Simulation summary

When a Zn atom (in HOZn; bonded to O, and to 2 O of the surface) of the adsorbed product of the step O-ZnMe* + H2O → O-Zn(OH)* + CH4 (earlier: ZnMe2 binds at O-H and loses Me as CH4) on hydroxylated wurtzite ZnO(0001) with a bridging OH density of 5.6 × 10¹⁴ cm⁻² (0.92 nm⁻² coverage) is calculated with r2SCAN ΔSCF on r2SCAN+rVV10 geometries (remark: its lab check passed, but had no case like this; the slab has an unscreened polarization field; the slab's own field lowers the top's lines by roughly 0.2 eV against the substrate's; the product may have lower forms), the core-level Zn 2p3/2 binding-energy shift (relative to the substrate's own line) is 1.07 eV and the initial-state part of the Zn 2p3/2 shift (relative to the substrate's own line) is 0.99 eV.
We ran HSE06 ΔSCF on r2SCAN+rVV10 geometries on a surface Zn atom (bonded to 3 S, and to Cl and Hf of the adsorbate; 0.5 Å below the adsorbate-free surface's top heavy atom) beside intact adsorbed HfCl4 on bare zinc-blende ZnS(110) (0.82 nm⁻² coverage) (remark: its lab check passed, but had no case like this) and found that its core-level Zn 2p3/2 binding-energy shift (relative to the substrate's own line) is 0.23 eV.